When an adlayer of OH on Si-terminated hexagonal MoSi2(10-11) (1.07 nm² cell) is calculated with RPBE//rev-vdW-DF2 (remark: not checked against measurements; the surface itself rearranges; a forced packing, past saturation), the average formation energy per adsorbate at a coverage of 17.8 nm⁻², relative to gas-phase H2O and H2 is -0.20 eV.

When atomic nitrogen adsorbed as a layer on Al/Ni-terminated NiAl(110) (0.94 nm² surface supercell) is calculated with rev-vdW-DF2 (remark: not checked against measurements), the E_f per adsorbate at 1.1 nm⁻² (average, referenced to N2(g)) is -0.42 eV.

We ran optB88-vdW//rev-vdW-DF2 on an adlayer of atomic Cl on N/Ti-terminated TiN(100) (1.07 nm² cell) (remark: not checked against measurements; a forced packing, past saturation) and found that its E_f per adsorbate at 13.0 nm⁻² (average, referenced to Cl2(g)) is -1.32 eV and its E_f per adsorbate at 14.9 nm⁻² (average, referenced to Cl2(g)) is -0.76 eV.

When N(CH3)2/CoAl(110), Al/Co-terminated surface (0.91 nm² surface supercell) is calculated with optB88-vdW//rev-vdW-DF2 (remark: not checked against measurements; the program warned about an electronic state), the average formation energy ΔE_form per adsorbed species at 5.5 adsorbates/nm², with gaseous CH4, NH3 and H2 as references is 1.66 eV.

We ran RPBE//rev-vdW-DF2 on ruthenium (10-15) substrate carrying an adsorbed layer of atomic silicon (1.35 nm² surface supercell) (remark: the surface itself rearranges; at best metastable in rev-vdW-DF2) and found that its average formation energy per adsorbate at a coverage of 17.7 nm⁻², relative to gas-phase SiH4 and H2 is -0.72 eV.

When F adatoms on the Al-terminated (110) surface of γ-TiAl (1.37 nm² surface supercell) is calculated with r2SCAN+rVV10//rev-vdW-DF2 (remark: not checked against measurements; the slab's lower magnetic state isn't used), the E_f per adsorbate at 0.7 nm⁻² (average, referenced to F2(g)) is -4.32 eV and the E_f per adsorbate at 11.0 nm⁻² (average, referenced to F2(g)) is -4.64 eV.

We ran RPBE//rev-vdW-DF2 on iridium (211) substrate carrying an adsorbed layer of atomic boron (1.09 nm² surface supercell) and found that its average formation energy per adsorbate at a coverage of 0.9 nm⁻², relative to gas-phase BH3 and H2 is -1.94 eV, its average formation energy per adsorbate at a coverage of 3.7 nm⁻², relative to gas-phase BH3 and H2 is -1.73 eV, its average formation energy per adsorbate at a coverage of 5.5 nm⁻², relative to gas-phase BH3 and H2 is -1.44 eV and its average formation energy per adsorbate at a coverage of 23.8 nm⁻², relative to gas-phase BH3 and H2 is -0.98 eV.

We ran optB88-vdW//rev-vdW-DF2 on surface-bound Al(CH3) on the (110) facet of tungsten (1.14 nm² surface supercell) (remark: not checked against measurements) and found that its E_f per adsorbate at 0.9 nm⁻² (average, referenced to Al(s), CH4(g) and H2(g)) is -0.87 eV, its E_f per adsorbate at 5.3 nm⁻² (average, referenced to Al(s), CH4(g) and H2(g)) is -1.07 eV, its E_f per adsorbate at 7.0 nm⁻² (average, referenced to Al(s), CH4(g) and H2(g)) is -1.08 eV, its E_f per adsorbate at 8.8 nm⁻² (average, referenced to Al(s), CH4(g) and H2(g)) is -1.02 eV and its E_f per adsorbate at 10.5 nm⁻² (average, referenced to Al(s), CH4(g) and H2(g)) is -0.79 eV.

When the SiH3-covered Si-terminated C49-TiSi2(021) surface (cell axes a < c < b) (1.36 nm² surface supercell) is calculated with rev-vdW-DF2 (remark: not checked against measurements; at best metastable in rev-vdW-DF2), the average formation energy per adsorbate at a coverage of 7.4 nm⁻², relative to gas-phase SiH4 and H2 is -0.46 eV.

When an adlayer of MeCp on Hf/N-terminated HfN(100) (1.54 nm² surface supercell) is calculated with RPBE//rev-vdW-DF2 (remark: not checked against measurements), the average formation energy per adsorbate at a coverage of 0.6 nm⁻², relative to gas-phase CH4 and H2 is 6.38 eV, the average formation energy per adsorbate at a coverage of 1.3 nm⁻², relative to gas-phase CH4 and H2 is 6.48 eV, the average formation energy per adsorbate at a coverage of 1.9 nm⁻², relative to gas-phase CH4 and H2 is 6.49 eV, the average formation energy per adsorbate at a coverage of 2.6 nm⁻², relative to gas-phase CH4 and H2 is 6.65 eV and the average formation energy per adsorbate at a coverage of 3.2 nm⁻², relative to gas-phase CH4 and H2 is 6.99 eV.

We ran optB88-vdW//rev-vdW-DF2 on an adlayer of Cp on Ni-terminated δ-Ni2Si(100) (axes b < a < c) (1.05 nm² surface supercell) (remark: not checked against measurements) and found that its average formation energy per adsorbate at a coverage of 1.0 nm⁻², relative to gas-phase CH4 and H2 is 4.55 eV, its average formation energy per adsorbate at a coverage of 1.9 nm⁻², relative to gas-phase CH4 and H2 is 4.58 eV, its average formation energy per adsorbate at a coverage of 2.9 nm⁻², relative to gas-phase CH4 and H2 is 5.01 eV and its average formation energy per adsorbate at a coverage of 3.8 nm⁻², relative to gas-phase CH4 and H2 is 5.22 eV.

When Cl adlayer on the Si-terminated Mo5Si3(110) surface (1.01 nm² surface supercell) is calculated with rev-vdW-DF2 (remark: not checked against measurements; the surface itself rearranges; at best metastable in rev-vdW-DF2), the E_f per adsorbate at 10.9 nm⁻² (average, referenced to Cl2(g)) is -1.61 eV.

We ran RPBE//rev-vdW-DF2 on MeCp-covered Rh(211) (1.78 nm² surface supercell) (remark: not checked against measurements) and found that its average formation energy per adsorbate at a coverage of 0.6 nm⁻², relative to gas-phase CH4 and H2 is 5.98 eV, its average formation energy per adsorbate at a coverage of 1.1 nm⁻², relative to gas-phase CH4 and H2 is 6.01 eV, its average formation energy per adsorbate at a coverage of 1.7 nm⁻², relative to gas-phase CH4 and H2 is 6.23 eV, its average formation energy per adsorbate at a coverage of 2.2 nm⁻², relative to gas-phase CH4 and H2 is 6.36 eV, its average formation energy per adsorbate at a coverage of 2.8 nm⁻², relative to gas-phase CH4 and H2 is 6.88 eV and its average formation energy per adsorbate at a coverage of 3.4 nm⁻², relative to gas-phase CH4 and H2 is 7.43 eV.

We ran optB88-vdW//rev-vdW-DF2 on the N(CH3)2(ads) layer on ZrSi2(021) (Si-term., c < a < b) (0.92 nm² surface supercell) (remark: not checked against measurements; the surface itself rearranges; a forced packing, past saturation; may be far too high, as forms that rebuild the surface were set aside) and found that its average formation energy ΔE_form per adsorbed species at 7.6 adsorbates/nm², with gaseous CH4, NH3 and H2 as references is 2.32 eV.

When an adlayer of acac on Al-terminated θ-CuAl2(001) (1.46 nm² cell, acac: acetylacetonate) is calculated with rev-vdW-DF2 (remark: not checked against measurements; the surface itself rearranges; lies above a mixture of thinner and denser layers in rev-vdW-DF2), the average formation energy ΔE_form per adsorbed species at 2.1 adsorbates/nm², with gaseous CH4, H2O and H2 as references is 2.51 eV.

When an adlayer of acac on the Co/Si-terminated CoSi2(110) surface (1.62 nm² cell, acac: acetylacetonate) is calculated with r2SCAN+rVV10//rev-vdW-DF2 (remark: not checked against measurements), the average formation energy ΔE_form per adsorbed species at 0.6 adsorbates/nm², with gaseous CH4, H2O and H2 as references is 4.06 eV, the average formation energy ΔE_form per adsorbed species at 1.2 adsorbates/nm², with gaseous CH4, H2O and H2 as references is 4.00 eV, the average formation energy ΔE_form per adsorbed species at 1.9 adsorbates/nm², with gaseous CH4, H2O and H2 as references is 4.06 eV, the average formation energy ΔE_form per adsorbed species at 2.5 adsorbates/nm², with gaseous CH4, H2O and H2 as references is 4.20 eV, the average formation energy ΔE_form per adsorbed species at 3.1 adsorbates/nm², with gaseous CH4, H2O and H2 as references is 4.60 eV and the average formation energy ΔE_form per adsorbed species at 3.7 adsorbates/nm², with gaseous CH4, H2O and H2 as references is 4.88 eV.

When cobalt (0001) substrate carrying an adsorbed layer of atomic boron (0.85 nm² surface supercell) is calculated with rev-vdW-DF2 (remark: not checked against measurements; the surface itself rearranges), the average formation energy per adsorbate at a coverage of 23.5 nm⁻², relative to gas-phase BH3 and H2 is -1.14 eV.

We ran optB88-vdW//rev-vdW-DF2 on the CH3O-covered Si-terminated HfSi(210) surface (cell axes b < c < a) (1.07 nm² surface supercell) (remark: not checked against measurements; the surface itself rearranges; may be far too high, as forms that rebuild the surface were set aside) and found that its average formation energy ΔE_form per adsorbed species at 15.0 adsorbates/nm², with gaseous CH4, H2O and H2 as references is 1.00 eV.

When atomic hydrogen adsorbed as a layer on Al/Rh-terminated RhAl(110) (1.01 nm² surface supercell) is calculated with r2SCAN+rVV10//rev-vdW-DF2 (remark: not checked against measurements), the E_f per adsorbate at 1.0 nm⁻² (average, referenced to H2(g)) is -0.60 eV, the E_f per adsorbate at 4.0 nm⁻² (average, referenced to H2(g)) is -0.56 eV, the E_f per adsorbate at 5.9 nm⁻² (average, referenced to H2(g)) is -0.56 eV, the E_f per adsorbate at 7.9 nm⁻² (average, referenced to H2(g)) is -0.54 eV, the E_f per adsorbate at 11.9 nm⁻² (average, referenced to H2(g)) is -0.43 eV and the E_f per adsorbate at 13.8 nm⁻² (average, referenced to H2(g)) is -0.40 eV.

We ran optB88-vdW//rev-vdW-DF2 on F adatoms on the Si-terminated (011) surface of PtSi (axes b < a < c) (1.58 nm² surface supercell) (remark: not checked against measurements; the surface itself rearranges; may be far too high, as forms that rebuild the surface were set aside) and found that its E_f per adsorbate at 6.3 nm⁻² (average, referenced to F2(g)) is -4.37 eV and its E_f per adsorbate at 10.1 nm⁻² (average, referenced to F2(g)) is -3.96 eV.

We ran rev-vdW-DF2 on an adsorbed layer of carbon atoms on the Si termination of TiSi(210) (lattice constants a > c > b) (0.97 nm² surface supercell) (remark: not checked against measurements; the surface itself rearranges) and found that its average formation energy per adsorbate at a coverage of 4.1 nm⁻², relative to gas-phase CH4 and H2 is 1.93 eV, its average formation energy per adsorbate at a coverage of 6.2 nm⁻², relative to gas-phase CH4 and H2 is 1.96 eV and its average formation energy per adsorbate at a coverage of 8.2 nm⁻², relative to gas-phase CH4 and H2 is 2.00 eV.

When an adlayer of ScCp on Al/Sc-terminated Al3Sc(111) (2.03 nm² surface supercell) is calculated with r2SCAN+rVV10//rev-vdW-DF2 (remark: not checked against measurements; may be too high, as it was run without spin), the E_f per adsorbate at 3.4 nm⁻² (average, referenced to Sc(s), CH4(g) and H2(g)) is 4.08 eV, the E_f per adsorbate at 3.9 nm⁻² (average, referenced to Sc(s), CH4(g) and H2(g)) is 4.18 eV and the E_f per adsorbate at 4.4 nm⁻² (average, referenced to Sc(s), CH4(g) and H2(g)) is 4.28 eV.

We ran optB88-vdW//rev-vdW-DF2 on an adlayer of PtCp on Pt(111) (1.29 nm² surface supercell) (remark: not checked against measurements; lies above a mixture of thinner and denser layers in rev-vdW-DF2) and found that its E_f per adsorbate at 1.6 nm⁻² (average, referenced to Pt(s), CH4(g) and H2(g)) is 5.16 eV, its E_f per adsorbate at 2.3 nm⁻² (average, referenced to Pt(s), CH4(g) and H2(g)) is 5.15 eV and its E_f per adsorbate at 3.9 nm⁻² (average, referenced to Pt(s), CH4(g) and H2(g)) is 5.55 eV.

We ran optB88-vdW//rev-vdW-DF2 on atomic chlorine adsorbed as a layer on Si/Ti-terminated Ti5Si3(0001) (1.44 nm² surface supercell) (remark: not checked against measurements; its magnetic state may differ from rev-vdW-DF2's; the program warned about an electronic state) and found that its E_f per adsorbate at 2.8 nm⁻² (average, referenced to Cl2(g)) is -3.31 eV and its E_f per adsorbate at 11.1 nm⁻² (average, referenced to Cl2(g)) is -2.01 eV.

When OH/NiSi(111), Ni/Si-terminated surface (1.16 nm² surface supercell) is calculated with r2SCAN+rVV10//rev-vdW-DF2 (remark: not checked against measurements; the surface itself rearranges; lies above a mixture of thinner and denser layers in rev-vdW-DF2; may be far too high, as forms that rebuild the surface were set aside), the average formation energy per adsorbate at a coverage of 13.0 nm⁻², relative to gas-phase H2O and H2 is -0.95 eV.

When surface-bound CH3O on the (321) facet of molybdenum (1.11 nm² surface supercell) is calculated with optB88-vdW//rev-vdW-DF2 (remark: the surface itself rearranges; a forced packing, past saturation), the average formation energy ΔE_form per adsorbed species at 16.2 adsorbates/nm², with gaseous CH4, H2O and H2 as references is 0.90 eV.

We ran rev-vdW-DF2 on copper (111) substrate carrying an adsorbed layer of atomic hydrogen (0.9 nm² surface supercell) and found that its E_f per adsorbate at 15.5 nm⁻² (average, referenced to H2(g)) is -0.16 eV and its E_f per adsorbate at 17.7 nm⁻² (average, referenced to H2(g)) is -0.12 eV.

When Ir adatoms on the Si-terminated (011) surface of IrSi (axes b < a < c) (1.57 nm² surface supercell) is calculated with rev-vdW-DF2 (remark: not checked against measurements; the surface itself rearranges; lies above a mixture of thinner and denser layers in rev-vdW-DF2), the average formation energy per adsorbate at a coverage of 2.5 nm⁻², relative to bulk Ir is 1.08 eV, the average formation energy per adsorbate at a coverage of 5.1 nm⁻², relative to bulk Ir is 0.97 eV and the average formation energy per adsorbate at a coverage of 7.6 nm⁻², relative to bulk Ir is 0.87 eV.

When atomic Cl adsorbed on Ru/Si-terminated RuSi(110) (CsCl structure) (0.97 nm² surface supercell) is calculated with optB88-vdW//rev-vdW-DF2 (remark: not checked against measurements), the E_f per adsorbate at 8.2 nm⁻² (average, referenced to Cl2(g)) is -1.60 eV, the E_f per adsorbate at 9.3 nm⁻² (average, referenced to Cl2(g)) is -1.52 eV, the E_f per adsorbate at 10.3 nm⁻² (average, referenced to Cl2(g)) is -1.37 eV and the E_f per adsorbate at 12.3 nm⁻² (average, referenced to Cl2(g)) is -1.12 eV.

When a Cp adlayer on silicon-terminated NiSi2(111) (1.15 nm² surface supercell) is calculated with optB88-vdW//rev-vdW-DF2 (remark: not checked against measurements; a forced packing, past saturation), the average formation energy per adsorbate at a coverage of 6.1 nm⁻², relative to gas-phase CH4 and H2 is 6.15 eV.

When the NH2* adlayer on β-Mo2N(001) (Mo/N termination) (1.08 nm² surface supercell) is calculated with r2SCAN+rVV10//rev-vdW-DF2 (remark: not checked against measurements), the average formation energy per adsorbate at a coverage of 0.9 nm⁻², relative to gas-phase NH3 and H2 is -1.12 eV, the average formation energy per adsorbate at a coverage of 3.7 nm⁻², relative to gas-phase NH3 and H2 is -1.14 eV, the average formation energy per adsorbate at a coverage of 5.6 nm⁻², relative to gas-phase NH3 and H2 is -1.14 eV, the average formation energy per adsorbate at a coverage of 6.5 nm⁻², relative to gas-phase NH3 and H2 is -1.11 eV, the average formation energy per adsorbate at a coverage of 7.4 nm⁻², relative to gas-phase NH3 and H2 is -1.09 eV and the average formation energy per adsorbate at a coverage of 9.3 nm⁻², relative to gas-phase NH3 and H2 is -0.97 eV.